| formula | symmetry | case | functional | remark | result |
|---|---|---|---|---|---|
| Al2AsSb | P-4m2 | - | r2SCAN+D3(BJ) | - | calculated band gap 1.07 eV |
| GaAl2P3(010) | Imm2, #44 | 5.8 Å thick film | DFT (PBE) | - | E_vac − E_VBM 5.55 eV |
| CdZn4Se5(100) | I-4m2, #119 | 6.1 Å thick film | vdW-DF-cx | doubtful: it includes the strain energy of another functional's geometry | surface formation energy 0.59 J m⁻² |
| In3Se2S | Cm, #8 | isolated sheet, 2L | PBE+D3(BJ) | - | mean nearest-neighbour distance 2.594 Å; thickness excluding van der Waals radii 13.73 Å; average spacing between neighboring layers 8.273 Å |
| CaCrF4 | I4/mcm | O substituting for F, 1 in 16 | DFT (PBEsol) | - | net spin magnetic moment per cell 15 μ_B; largest local magnetic moment (spin contribution) 3.423 μ_B |
| In5AlN6 | P3m1 | C substituting for N (site 1 of 6), 1 in 18 | DFT (PBEsol) | - | substitution energy E_sub 3.14 eV |
| Ta2NbGe6(001) | C222, #21 | 20.4 Å thick film | DFT (r2SCAN) | - | mean density of states in a window of roughly ±0.2 eV centred on EF 0.534 states/eV per atom |
| In2TeSe | P1, #1 | - | DFT-LDA | - | calculated maximum bandgap in the neighbourhood of the Fermi energy 0.360 eV; calculated HOMO-LUMO gap 0.360 eV |
| FeNiAl2 | Fm-3m, #225 | - | DFT (r2SCAN) | - | mean density of states in a window of roughly ±0.4 eV centred on EF 0.509 states/eV per atom; electron spin polarization in an energy window around EF 15.28 %; largest local magnetic moment (spin contribution) 0.949 μ_B |
| Sc2AlIn3N6 | Cm, #8 | - | DFT (PBEsol) | doubtful | harmonic average of the effective mass of holes over crystal directions 1.014 m₀ |
| TaMo | Pm-3m | - | optB86b-vdW | - | mean atomic volume 16.6 Å3/atom |
| molybdenum(IV) selenide | - | isolated sheet | r2SCAN+rVV10 | - | E_vac − E_VBM 5.57 eV |
| PdNi3Si4 | Pm, #6 | - | vdW-DF-cx | doubtful: it includes the strain energy of another functional's geometry | formation energy per atom -0.50 eV atom⁻¹ |
| AlBN2 | Cm, #8 | - | HSE06@PBE | - | calculated band gap 3.63 eV |
| HfTiO4 | P21/m | (010) surface, 3.8 Å film | DFT (PBEsol) | - | calculated smallest direct gap 4.138 eV |
| HfSSe | P2_1/m, #11 | isolated sheet, 1 layer thick | rSCAN | - | calculated smallest direct gap 1.244 eV |